Computed values

Mo/o-Hf0.5Zr0.5O2/Mo stack in short circuit ((001)-oriented Pca2_1 film, (110)-oriented metal), 8 cation planes thick, ordered alloy, bcc Mo strained to fit the film, abrupt single-domain model, polarization relative to cubic fluorite, Pt replacing the metal in the top electrode's first plane, P pointing away from the top interface
functional: LDA on r2SCAN+rVV10 geometries
remark: the same calculation in HSE06 missed its lab check; an electrode reconstructed
electron barrier (interface that the polarization points away from): 1.88 eV
electron barrier (interface that the polarization points toward): 1.19 eV
hole barrier (interface that the polarization points away from): 2.07 eV
hole barrier (interface that the polarization points toward): 2.76 eV

TaN/Al0.86B0.14N/TaN stack in short circuit ((0001)-oriented wurtzite film, N-terminated (111) electrodes), 8 cation layers thick, ordered alloy with zigzag minority-cation chains, rock-salt TaN strained to match the film, single domain
functional: LDA on r2SCAN+rVV10 geometries
remark: the same calculation in HSE06 missed its lab check; an electrode reconstructed; an interface reacted
electron barrier (interface that the polarization points away from): 2.97 eV
electron barrier (interface that the polarization points toward): 3.56 eV
hole barrier (interface that the polarization points away from): 1.63 eV
hole barrier (interface that the polarization points toward): 1.05 eV

zero-bias junction of FE HfO2(001) (Pca2_1) with Ti-terminated TiN(111) on both sides, 8 cation planes thick, rock-salt TiN strained to fit the film, abrupt single-domain model, polarization counted from cubic fluorite, with 1/2 F added for each outermost cation at its top interface, polarized toward the top interface
functional: spin-polarized r2SCAN+rVV10 on geometries relaxed without spin
remark: the same calculation in HSE06 missed its lab check
electron barrier (interface that the polarization points away from): 1.03 eV
electron barrier (interface that the polarization points toward): 0.76 eV
hole barrier (interface that the polarization points away from): 3.93 eV
hole barrier (interface that the polarization points toward): 4.19 eV

a shorted capacitor of wurtzite Al0.67Sc0.33N (0001) between Mo(110) electrodes, 8 cation planes thick, ordered alloy with zigzag chains of the rarer cation, at +2% biaxial strain, bcc Mo strained to fit the film, abrupt single-domain model
functional: PBEsol on r2SCAN+rVV10 geometries
remark: the same calculation in HSE06 missed its lab check; the electrode is strained by up to 5.7%
electron barrier (interface that the polarization points away from): 0.56 eV
electron barrier (interface that the polarization points toward): 0.78 eV
hole barrier (interface that the polarization points away from): 1.81 eV
hole barrier (interface that the polarization points toward): 1.58 eV

ferroelectric orthorhombic (Pca2_1) Hf0.5Zr0.5O2(001) sandwiched between short-circuited Co-terminated CoSi2(001) electrodes, 8 cation layers thick, ordered alloy, fluorite-type CoSi2 strained to match the film, abrupt interfaces, single domain, polarization referenced to cubic fluorite
functional: PBEsol with a finer k-mesh on r2SCAN+rVV10 geometries
remark: the same calculation in HSE06 missed its lab check; the electrode is strained by up to 5.1%
electron barrier (interface that the polarization points away from): 1.24 eV
electron barrier (interface that the polarization points toward): 2.69 eV
hole barrier (interface that the polarization points toward): 1.37 eV

a shorted capacitor of wurtzite Al0.67Sc0.33N (0001) between Ru(0001) electrodes, 8 cation planes thick, ordered alloy with zigzag chains of the rarer cation, hcp Ru strained to fit the film, abrupt single-domain model, with 1 N added for each outermost cation at its top interface, polarized toward the top interface
functional: r2SCAN+rVV10
remark: the same calculation in HSE06 missed its lab check
electron barrier (interface that the polarization points away from): 1.54 eV
electron barrier (interface that the polarization points toward): 1.97 eV
hole barrier (interface that the polarization points away from): 1.83 eV
hole barrier (interface that the polarization points toward): 1.41 eV

shorted KNbO3-based FeCAP (P4mm phase, (001) orientation) with Ir(001) electrodes, 16 cation planes thick, ending in NbO2 below and KO above, fcc Ir strained to fit the film, abrupt single-domain model, polarized toward the top interface
functional: HSE06 band edges on the r2SCAN+rVV10 line-up
remark: this method missed its lab check; sensitive to the k-mesh; a band edge is near the Fermi level in r2SCAN+rVV10, so carriers may spill into the film
electron barrier (interface that the polarization points away from): 0.47 eV
electron barrier (interface that the polarization points toward): 0.24 eV
hole barrier (interface that the polarization points away from): 2.44 eV
hole barrier (interface that the polarization points toward): 2.67 eV

TiN/Al0.67Sc0.33N/TiN stack in short circuit ((0001)-oriented wurtzite film, Ti-terminated (111) electrodes), 8 cation planes thick, ordered alloy with zigzag chains of the rarer cation, rock-salt TiN strained to fit the film, single domain, with Y in place of all the outermost cations at its top interface, polarized away from the top interface
functional: TASK on r2SCAN+rVV10 geometries
remark: the same calculation in HSE06 missed its lab check; the electrode is strained by up to 5.6%; carriers spilled into the film in r2SCAN+rVV10, so barriers and fields reflect a pinned band edge, not the interface
electron barrier (interface that the polarization points away from): -0.73 eV
electron barrier (interface that the polarization points toward): 2.22 eV
hole barrier (interface that the polarization points away from): 4.90 eV
hole barrier (interface that the polarization points toward): 1.95 eV

zero-bias junction of FE Hf0.5Zr0.5O2(001) (Pca2_1) with Ti-terminated TiN(111) on both sides, 8 cation planes thick, ordered alloy, rock-salt TiN strained to the film, abrupt single-domain model, polarization relative to cubic fluorite, 1/2 O removed per outermost cation at the top interface, polarized toward the top interface
functional: RPBE on r2SCAN+rVV10 geometries
remark: the same calculation in HSE06 missed its lab check; the film became distorted at an interface
electron barrier (interface that the polarization points away from): 0.87 eV
electron barrier (interface that the polarization points toward): 0.37 eV

a shorted capacitor of tetragonal (P4mm) PbZr0.5Ti0.5O3 (001) between Rh-ended RhAl(001) electrodes, 16 cation planes thick, ending in (Zr,Ti)O2 below and PbO above, ordered alloy, CsCl-type RhAl strained to fit the film, abrupt single-domain model, polarized toward the top interface
functional: TASK on r2SCAN+rVV10 geometries
remark: the same calculation in HSE06 missed its lab check; the electrode is strained by up to 5.2%
electron barrier (interface that the polarization points away from): 1.81 eV
electron barrier (interface that the polarization points toward): 1.25 eV
hole barrier (interface that the polarization points away from): 1.61 eV
hole barrier (interface that the polarization points toward): 2.17 eV

shorted PbTiO3-based FeCAP (P4mm phase, (001) orientation) with Rh(001) electrodes, 16 cation planes thick, ending in TiO2 below and PbO above, fcc Rh strained to fit the film, abrupt single-domain model, polarized toward the top interface
functional: PBEsol with a finer k-mesh on r2SCAN+rVV10 geometries
remark: the same calculation in HSE06 missed its lab check
electron barrier (interface that the polarization points away from): 0.72 eV
electron barrier (interface that the polarization points toward): 0.73 eV
hole barrier (interface that the polarization points away from): 0.97 eV
hole barrier (interface that the polarization points toward): 0.96 eV

shorted BaTiO3-based FeCAP (P4mm phase, (001) orientation) with Pt(001) electrodes, film: 17 cation layers, termination: BaO, biaxial strain: -3%, electrodes: Pt (fcc) strained to the film, model: abrupt single-domain
functional: TASK on r2SCAN+rVV10 geometries
remark: the same calculation in HSE06 missed its lab check
electron barrier (interface that the polarization points away from): 0.67 eV
electron barrier (interface that the polarization points toward): 0.96 eV
hole barrier (interface that the polarization points away from): 2.05 eV
hole barrier (interface that the polarization points toward): 1.76 eV

Mo/o-ZrO2/Mo stack in short circuit ((001)-oriented Pca2_1 film, (110)-oriented metal), 8 cation planes thick, bcc Mo strained to fit the film, abrupt single-domain model, polarization counted from cubic fluorite, with 1/2 O added and 1/2 H added for each outermost cation at its top interface, polarized toward the top interface
functional: TASK on r2SCAN+rVV10 geometries
remark: the same calculation in HSE06 missed its lab check
electron barrier (interface that the polarization points away from): 1.70 eV
electron barrier (interface that the polarization points toward): 1.61 eV
hole barrier (interface that the polarization points away from): 3.42 eV
hole barrier (interface that the polarization points toward): 3.50 eV

zero-bias junction of FE Hf0.5Zr0.5O2(001) (Pca2_1) with Zr-terminated ZrB2(0001) on both sides, idealized single-domain stack with sharp interfaces, ordered alloy film of 8 cation planes, its in-plane lattice imposed on ZrB2 (AlB2 prototype), polarization taken as the change from cubic fluorite
functional: TASK on r2SCAN+rVV10 geometries
remark: the same calculation in HSE06 missed its lab check; the film became distorted at an interface
electron barrier (interface that the polarization points away from): 1.20 eV
electron barrier (interface that the polarization points toward): 0.41 eV

RhAl/Zn0.67Mg0.33O/RhAl stack in short circuit ((0001)-oriented wurtzite film, Al-terminated (001) electrodes), 8 cation layers, ordered alloy with the minority cation in zigzag chains, CsCl-structure RhAl electrodes strained to the film's in-plane lattice, single domain
functional: LDA on r2SCAN+rVV10 geometries
remark: the same calculation in HSE06 missed its lab check; the electrode is strained by up to 5.8%; an interface reacted; a band edge is near the Fermi level in r2SCAN+rVV10, so carriers may spill into the film
electron barrier (interface that the polarization points away from): -0.90 eV
electron barrier (interface that the polarization points toward): -0.38 eV
hole barrier (interface that the polarization points away from): 2.55 eV
hole barrier (interface that the polarization points toward): 2.03 eV